Simulation summary

Calculations on P42/nmc-phase ZrO2 with 1.56% O-site vacancies left uncompensated (in its most stable orientation for a coherent match to the (001) plane of the polar polymorph under +2% biaxial strain, Zr32O63 supercell) with HSE06 on r2SCAN+rVV10 geometries (remark: not checked against measurements; the tetragonal cell is distorted, and is tetragonal only on average) yield a highest filled level relative to the polar Pca21 film's (aligned at the anions) of -0.08 eV and a lowest empty level relative to the polar Pca21 film's (aligned at the anions) of 0.14 eV.
With r2SCAN with half a core hole, we obtain for the O atom (of those within 4 Å) whose 1s level changes most at an O vacancy (charge 0) in non-crystalline In-Zn oxide of metal composition In:Zn = 1:5 (remark: such values missed their lab check; a learned potential made the glass; some sites may ionize in a larger cell; some sites include a lasting rearrangement of the glass) a shift of the centroid of the O K-edge absorption (relative to the same atom without the defect, mean over 24 sites) of -0.12 eV, a shift of the centroid of the O K-edge absorption (relative to the same atom without the defect, lowest of 24 sites) of -0.65 eV, a shift of the centroid of the O K-edge absorption (relative to the same atom without the defect, highest of 24 sites) of 0.35 eV, a scatter (1σ) of the shift of the centroid of the O K-edge absorption (over 24 sites) of 0.26 eV, a shift of the centroid of the O K-edge absorption (relative to the same atom without the defect, mean over the 9 sites where it's bonded to 1 In and 3 Zn) of -0.13 eV and a shift of the centroid of the O K-edge absorption (relative to the same atom without the defect, mean over the 8 sites where it's bonded to 4 Zn) of -0.11 eV.
Calculations on the gas-phase dissociation V(NtBu)Cl3⁺ → V(NtBu)Cl2⁺ + Cl with ωB97M-V//ωB97X-D3(BJ) (remark: not checked against measurements; the ion is at best metastable) yield a dissociation energy at 0 K of 2.26 eV.
With r2SCAN+rVV10, we obtain for the reaction Al-O + HCl → Al-Cl + H-O of one molecule with one Al-O bond in amorphous phase of Al2SiO5 (at one 1.7 Å bond picked for a low transition state and for a low product, with the attacked Al bonded to 4 O, and the leaving O to 2 Al at an angle of 126° to the bond, before the molecule comes) (remark: a learned potential made the glass) a Bader charge of the attacked Al of 2.48 e and a Bader charge of the leaving O of -1.62 e.
Calculations on the H_{i}-La_{Hf} associate in HfZrO4 (Pc) (polar orthorhombic phase, Hf and Zr in alternate (001) planes, charge +1, spin 1/2, about C1 symmetry, nucleus: Zr with 7 O at 2.02 to 2.30 Å, 4.01 Å from the atom with the most spin) with DD-PBE0 on HSE06 geometries (remark: a lower, rearranged state exists; the isotropic part lacks core polarization) yield an axial ⁹¹Zr hyperfine coupling b (A∥ = a + 2b) of -5.64 MHz.
With DD-PBE0 on HSE06 geometries, we obtain for the Li_{Ga}-Fe_{Ga} associate in monoclinic Ga2O3 (-2 charge state, spin-5/2, at Ga sites with 6 and 6 O neighbors at average distances of 2.00 and 2.00 Å respectively, near-C1 symmetry) a net spin on all the Fe atoms of 4.29 electrons, a net spin on all the Ga atoms of 0.04 electrons, a net spin on all the Li atoms of 0.00 electrons and a net spin on all the O atoms of 0.67 electrons.
With r2SCAN+rVV10, we obtain for polar orthorhombic (Pca21) Hf0.5Zr0.5O2 with Ba on 3.12% of the cation sites and compensating vacancies on 1.56% of the O sites (clamped to the polar phase's (111) plane at -2% biaxial strain, in its own lowest orientation, one quasi-random Zr16Hf15BaO63 cell) (remark: not checked against measurements) an energy relative to the polar Pca21 film of 0.0 meV per formula unit.
With DFT-r2SCAN, we obtain for crystalline Si3Ge (P-4m2) with 3.8×10²⁰ cm⁻³ of Te impurities at 3.12% Ge-site occupancy (ordered alloy, periodically repeated neutral dopants, lattice constants fixed at the undoped r2SCAN values, no SOC) (remark: the same calculation in HSE06 missed its lab check) a calculated change in the band gap on doping (between the host-like band edges) of -0.203 eV.
With PBEsol at r2SCAN's lattice, we obtain for the Si_{Al}-O_{As} associate in AlAs (charge 0, C3v symmetry, local vibrational mode: the 2nd highest of 8, mostly of atoms other than the defect's O and Si) (remark: may lie within the host's longitudinal optical band) a harmonic wavenumber (64-site cell, one k-point) of 409 cm-1.
Calculations on the V_{Ga}-Mn_{Ga} associate in GaN (charge +2, spin 5/2, about Cs symmetry, nucleus: Mn with 4 N at 1.68 to 1.87 Å, part of the defect and with the most spin) with DD-PBE0 on HSE06 geometries (remark: not checked against measurements; a state with opposed spins is lower; the ground state is unsure; the sign means little, as η is near 1) yield a quadrupole coupling eQVzz/h of ⁵⁵Mn of 24.1 MHz.
With DFT-HSE06, we obtain for the C_{N}-C_{N} associate in c-BN (charge +1, spin 1/2, about C2v symmetry, nucleus: N with 4 B at 1.51 to 1.59 Å, 2.74 Å from the atom with the most spin, mean of 4 alike) a principal ¹⁴N hyperfine value (smallest in size) of -0.01 MHz, a principal ¹⁴N hyperfine value (middle in size) of -0.08 MHz, a principal ¹⁴N hyperfine value (largest in size) of 4.17 MHz and a core-polarization part of the isotropic ¹⁴N hyperfine coupling of -1.29 MHz.
Calculations on vacancy-mediated Zn diffusion in cubic NiSi2 (Fm-3m) (substituting for Si, as a complex with a vacant Si site) with DFT-r2SCAN (remark: this method missed its lab check; an upper bound) yield an activation energy of diffusion at a fixed vacancy concentration of 1.56 eV.
With DFT-r2SCAN, we obtain for interstitial Sc in a-SiN:H with 20 at.% H (charge state 0, averaged over the lowest-energy site in each cell) (remark: this method missed its lab check; the glass is a bond-switching model; the guest binds to a flaw of the glass in some cells) a distance from Sc to its nearest atom of 2.13 Å.
Calculations on Ar_{i} diffusion in hexagonal TaN (P-62m) (argon substitutes for and ejects a lattice nitrogen atom during migration, along [001], where diffusion is fastest) with r2SCAN+rVV10 + harmonic transition-state theory on rescaled r2SCAN geometries and vibrations (remark: not checked against measurements; the small cell strains the interstitial, raising its energy; the small cell strains the saddle, raising its energy; one saddle of the network is mostly a move of host atoms, with an assumed prefactor; a lower path may have been missed; most of the impurity would be trapped at vacancies, so a measured diffusivity would be lower) yield a log10 of the diffusivity in m²/s (100 °C) of -51.4, a log10 of the diffusivity in m²/s (400 °C) of -30.9, a log10 of the diffusivity in m²/s (800 °C) of -21.4, an activation energy of diffusion (Arrhenius slope at 400 °C) of 3.40 eV and a log10 of the diffusion prefactor D0 in m²/s (400 °C) of -5.5.
With HSE06 on r2SCAN geometries, we obtain for a Zn atom (bonded to 4 O at 1.89 to 2.01 Å) in non-crystalline Ga-Zn oxide of metal composition Ga:Zn = 1:1 (quenched sample no. 3, free of defects) (remark: such values missed their lab check; a learned potential made the glass) a quadrupole coupling C_Q of ⁶⁷Zn of -19.4 MHz.
Calculations on a wurtzite-phase Al0.67Sc0.33N (0001) layer between two grounded Ti-terminated TiN (111) contacts (8 cation planes thick, ordered alloy with zigzag chains of the rarer cation, rock-salt TiN strained to fit the film, abrupt single-domain model, with 1/3 N removed and 1/3 O added for each outermost cation at its top interface, polarized toward the top interface) with r2SCAN+rVV10 (remark: the same calculation in HSE06 missed its lab check; the electrode is strained by up to 5.6%) yield an electron barrier (interface that the polarization points away from) of 0.64 eV, an electron barrier (interface that the polarization points toward) of 0.79 eV, a hole barrier (interface that the polarization points away from) of 2.67 eV and a hole barrier (interface that the polarization points toward) of 2.52 eV.
With RPBE ΔSCF on r2SCAN+rVV10 geometries, we obtain for an F atom (bonded to Ti; one of 2 alike) of intact adsorbed TiF4 on Ir(111) with one fcc-bound O atom per four top-layer Ir atoms (2×2 periodicity) (surface coverage 0.98 nm⁻²) (remark: its lab check passed, but had no case like this; partly dissociated, with a bond stretched by over 18%; a bond of the surface opens) a core-level F 1s binding energy (from the Fermi level, calibrated to one measured line) of 683.07 eV.
With PBEsol on r2SCAN geometries, we obtain for one impact of a neutral 5 eV F atom on bare Si(100), with buckled dimers (p(2×2)) (incident along the normal, aimed at a point 0.1 Å from the highest Si atom, on a line that passes 0.10 Å from Si at the top and 1.82 Å from Si 1.4 Å below the top, slab at 0 K) (remark: not checked against measurements; one trajectory, not a mean) a lasting energy change (of the relaxed slab holding the F and whatever left it, at rest, over the untouched slab and the free projectile) of -4.95 eV.
With r2SCAN on HSE06 geometries, we obtain for the point defect Ga_{P} in InP (charge +3, spin 1/2, about Cs symmetry, nucleus: Ga with 1 P at 2.67 Å and 3 In at 2.78 to 3.02 Å, part of the defect and with the most spin) (remark: this charge is never the stable one) a net spin on the atom (in its Voronoi cell) of 0.266 electrons.
With HSE06 ΔSCF on r2SCAN geometries, we obtain for an In atom (with a share of the trapped electrons; neighbours O at 2.12, 2.16, 2.31 and 2.39 Å; nearest metal Zn at 3.13 Å; 1.86 Å from the defect) at an O vacancy (charge 0; the missing O was bonded to 4 In; nearest metals In at 1.9 Å, In at 2.3 Å, In at 2.6 Å, In at 2.6 Å and In at 2.8 Å) in a-In–Ga–Zn–O with cation ratio In:Ga:Zn = 3:1:1 (remark: not checked against measurements; a learned potential made the glass; it may ionize in a larger cell) a core-level In 3d binding-energy shift (relative to its element's mean in the defect-free film) of -0.69 eV.
Calculations on Ta_Al at the Σ3 (112)[1-10] STGB in CsCl-type RhAl (one segregated atom for every 0.87 nm² of boundary) with DFT-PBEsol (remark: not checked against measurements) yield a Rice-Wang change in the work of separation per solute atom (negative if embrittling) (solute left where the cleavage finds it) of 0.60 eV.
With LC-ωPBE-D3(BJ)/SMD//B3LYP-D4, we obtain for the aqueous oxidation of the Si-Ge bond of SiF3-Ge(SiH3)3 (a cluster model of SiGe) by H2O2 (3 further explicit waters, etchant at 1 mol/L, multistep oxidation) (remark: this method missed its lab check; the change with temperature is unreliable; ωB97M-V's barriers for Ge and SiGe are far above those from measured etch rates) a log10 of the Eyring rate per bond in s⁻¹ (80 °C, 1 mol/L of etchant) of 0.3.
With rev-vdW-DF2//r2SCAN+rVV10, we obtain for the reaction Sn* + en(g) → Sn(en)* (en = ethylenediamine) at a top Sn atom (originally bonded to 6 F) on (001) SnF4 (surface unit cell of 1.65 nm²) (remark: not checked against measurements) a reaction energy of the ligand's uptake of -2.73 eV.
With LAK on r2SCAN geometries, we obtain for AlAs:Cd (F-43m, N_Cd = 3.4×10²⁰ cm⁻³, 1.56% of Al sites) (periodic dopants in charge state q = 0, undoped lattice parameters from r2SCAN, w/o SOC) (remark: not checked against measurements) a calculated band gap of the undoped host of 2.168 eV.
With HSE06 at r2SCAN's lattice, we obtain for the Mg_{Hf}-C_{O} associate in orthorhombic HfO2 (Pca21) (charge -1, at a 3-fold site of O, C1 symmetry, local vibrational mode: the only one, mainly a stretch of O-C) (remark: its lab check passed, but had no case like this) a harmonic wavenumber of 1010 cm-1.
With DFT-r2SCAN, we obtain for a Zn atom (bonded to 4 O and 1 H; to 4 O without the defect; 2.04 Å from the defect) at an O vacancy holding two H (charge 0; as two H on metals; the missing O was bonded to 1 Ga and 3 Zn; nearest metals Zn at 1.6 Å, Ga at 2.0 Å, Zn at 2.2 Å, Zn at 2.3 Å and Ga at 3.3 Å) in non-crystalline Ga-Zn oxide of metal composition Ga:Zn = 1:5 (remark: not checked against measurements; a learned potential made the glass; with the core hole its sign may differ) an initial-state Zn 1s binding-energy shift (relative to its element's mean in the defect-free film) of 0.33 eV and an initial-state Zn 1s binding-energy shift (relative to the same atom without the defect) of 0.07 eV.
With DFT-r2SCAN, we obtain for Ca on In's site in bixbyite In2O3 (Ia-3) (C2-symmetric In site, charge +1) a displacement of Ca from the lattice site of 0.21 Å.
With DFT-r2SCAN, we obtain for wurtzite AlN alloyed with Ga and Gd at 12.5% and 12.5% of the cation sites, respectively (stress-free, one Al36Ga6Gd6N48 SQS, homogeneous ferroelectric reversal along the path through the layered-hexagonal nonpolar reference) a spontaneous polarization (half the charge switched along c) of 125.3 μC/cm².
With DFT-HSE06, we obtain for interstitial H near the interfaces of Hf0.5Zr0.5O2 on an interfacial SiO2 layer on Si(001) (0.7 Å into amorphous SiO2 from interface 2, the first SiO2/Hf0.5Zr0.5O2 interface, bonded to 1 O at charge +1 and to 1 Hf at charge -1) (remark: one site in one model; its depth differs with its charge; this method missed its lab check; includes rebonding) a mass-weighted displacement ΔQ between the charge states (+1/-1) of 10.7 amu^½ Å.
Calculations on the point defect P_{i} in hexagonal Co (P63/mmc) (FM, at 1 bar P2, compound formation neglected) with PBEsol on rescaled RPBE geometries (remark: not checked against measurements) yield a log10 of the solubility in P atoms per host atom (100 °C) of -15.8, a log10 of the solubility in P atoms per host atom (400 °C) of -10.6 and a log10 of the solubility in P atoms per host atom (800 °C) of -8.1.
Calculations on ZrO2:(Al,V) in the polar Pca2₁ phase, on 3.12% and 3.12% of cation sites respectively (fully relaxed, single Zr30AlVO64 SQS) with HSE06 on r2SCAN+rVV10 geometries (remark: not checked against measurements) yield a calculated band gap (counting any defect levels) of 3.2 eV.
With r2SCAN+rVV10, we obtain for one Y atom on a free-standing trigonal-prismatic (1H) MoTe2 monolayer missing one Te atom from its upper face (adsorption minimum, atom coming from beneath the sheet) a Bader charge of Y of 1.33 e, a Hirshfeld moment of Y of 0.73 μB, a net spin moment of 3 μB, a shortest Y-Te distance of 2.88 Å and a shortest Y-Mo distance of 3.60 Å.